Simulation summary

compound  space group  case  method  remark  result
CeTi2O6  C2/m  element: O, temperature: 1200, vacancies: 2  PET-OMat corrected by r²SCAN+U, by classical dynamics  -  log₁₀ of the oxygen self-diffusion coefficient (or its upper limit) from molecular dynamics with a DFT-corrected interatomic potential at 1200 K with 2% of O sites vacant -7.09 cm²/s; log₁₀ σ_O (ionic, 1200 K, 2% of O sites vacant, value or upper limit) -1.39 log₁₀ of S/cm; Arrhenius barrier E_act for O diffusion at a vacancy fraction of 2% on O sites, by MD with a DFT-corrected force field 0.62 eV
rutile (TiO2)  -  element: O, temperature: 1200, vacancies: 2  PET-MAD corrected by r²SCAN+U, by classical dynamics  from simulated cells that differ widely  log₁₀ of the oxygen self-diffusion coefficient (or its upper limit) from molecular dynamics with a DFT-corrected interatomic potential at 1200 K with 2% of O sites vacant -8.45 cm²/s; log₁₀ σ_O (ionic, 1200 K, 2% of O sites vacant, value or upper limit) -2.87 log₁₀ of S/cm; Arrhenius barrier E_act for O diffusion at a vacancy fraction of 2% on O sites, by MD with a DFT-corrected force field 1.06 eV
La3Bi5O12  P-1  element: O, temperature: 1200, vacancies: 2  PET-MAD corrected by r²SCAN+U, by classical dynamics  -  log₁₀ of the oxygen self-diffusion coefficient (or its upper limit) from molecular dynamics with a DFT-corrected interatomic potential at 1200 K with 2% of O sites vacant -5.52 cm²/s; log₁₀ σ_O (ionic, 1200 K, 2% of O sites vacant, value or upper limit) 0.06 log₁₀ of S/cm; Arrhenius barrier E_act for O diffusion at a vacancy fraction of 2% on O sites, by MD with a DFT-corrected force field 0.70 eV
Pb2ThO4  R-3m, rhombohedral  element: O, temperature: 1200, vacancies: 2  PET-MAD corrected by r²SCAN, by classical dynamics  -  log₁₀ of the oxygen self-diffusion coefficient (or its upper limit) from molecular dynamics with a DFT-corrected interatomic potential at 1200 K with 2% of O sites vacant -6.16 cm²/s; log₁₀ O-ion conductivity (or upper bound) at 1200 K with 2% O vacancies from MD with a DFT-corrected potential -0.72 S/cm; Arrhenius barrier E_act for O diffusion at a vacancy fraction of 2% on O sites, by MD with a DFT-corrected force field 1.04 eV
Sr3SiO5  P63mc, hexagonal  element: O, temperature: 1200, vacancies: 2  PET-MAD corrected by r²SCAN, by classical dynamics  an upper limit  log₁₀ of the oxygen self-diffusion coefficient (or its upper limit) from molecular dynamics with a DFT-corrected interatomic potential at 1200 K with 2% of O sites vacant -8.37 cm²/s; log₁₀ σ_O (ionic, 1200 K, 2% of O sites vacant, value or upper limit) -3.04 log₁₀ of S/cm
Y3Bi5O12  I-43m, cubic  element: O, temperature: 1200, vacancies: 2  PET-MAD corrected by r²SCAN, by classical dynamics  -  log₁₀ of the oxygen self-diffusion coefficient (or its upper limit) from molecular dynamics with a DFT-corrected interatomic potential at 1200 K with 2% of O sites vacant -6.65 cm²/s; log₁₀ σ_O (ionic, 1200 K, 2% of O sites vacant, value or upper limit) -1.62 log₁₀ of S/cm
Y2CuO4  Cmce, orthorhombic  -  PET-OMat corrected by r²SCAN+U, by classical dynamics  perhaps an upper limit  log₁₀ of the oxygen self-diffusion coefficient (or its upper limit) from molecular dynamics with a DFT-corrected interatomic potential at 1200 K with 2% of O sites vacant -7.36 cm²/s
CaBi2O4  R-3m  element: O, temperature: 1200, vacancies: 2  PET-MAD corrected by r²SCAN+U, by classical dynamics  -  log₁₀ of the oxygen self-diffusion coefficient (or its upper limit) from molecular dynamics with a DFT-corrected interatomic potential at 1200 K with 2% of O sites vacant -5.25 cm²/s; log₁₀ σ_O (ionic, 1200 K, 2% of O sites vacant, value or upper limit) 0.20 log₁₀ of S/cm; Arrhenius barrier E_act for O diffusion at a vacancy fraction of 2% on O sites, by MD with a DFT-corrected force field 0.44 eV
YBi3O6  P21, monoclinic  element: O, temperature: 1200, vacancies: 2  PET-MAD corrected by r²SCAN, by classical dynamics  -  log₁₀ of the oxygen self-diffusion coefficient (or its upper limit) from molecular dynamics with a DFT-corrected interatomic potential at 1200 K with 2% of O sites vacant -5.41 cm²/s; log₁₀ σ_O (ionic, 1200 K, 2% of O sites vacant, value or upper limit) 0.04 log₁₀ of S/cm; Arrhenius barrier E_act for O diffusion at a vacancy fraction of 2% on O sites, by MD with a DFT-corrected force field 0.67 eV
La10Zn6O21  Fmm2, orthorhombic  element: O, temperature: 1200, vacancies: 2  PET-MAD corrected by r²SCAN+U, by classical dynamics  -  log₁₀ of the oxygen self-diffusion coefficient (or its upper limit) from molecular dynamics with a DFT-corrected interatomic potential at 1200 K with 2% of O sites vacant -5.60 cm²/s; log₁₀ σ_O (ionic, 1200 K, 2% of O sites vacant, value or upper limit) 0.14 log₁₀ of S/cm; Arrhenius barrier E_act for O diffusion at a vacancy fraction of 2% on O sites, by MD with a DFT-corrected force field 0.68 eV
infinite-layer SrFeO2  P4/mmm  element: O, temperature: 1200, vacancies: 2  PET-OMat corrected by r²SCAN+U, by classical dynamics  -  log₁₀ of the oxygen self-diffusion coefficient (or its upper limit) from molecular dynamics with a DFT-corrected interatomic potential at 1200 K with 2% of O sites vacant -6.54 cm²/s; log₁₀ σ_O (ionic, 1200 K, 2% of O sites vacant, value or upper limit) -1.14 log₁₀ of S/cm
Ba2PbCeO6  P21/c, monoclinic  element: O, temperature: 1200, vacancies: 2  PET-OMat corrected by r²SCAN, by classical dynamics  -  log₁₀ of the oxygen self-diffusion coefficient (or its upper limit) from molecular dynamics with a DFT-corrected interatomic potential at 1200 K with 2% of O sites vacant -6.45 cm²/s; log₁₀ σ_O (ionic, 1200 K, 2% of O sites vacant, value or upper limit) -1.01 log₁₀ of S/cm; Arrhenius barrier E_act for O diffusion at a vacancy fraction of 2% on O sites, by MD with a DFT-corrected force field 0.48 eV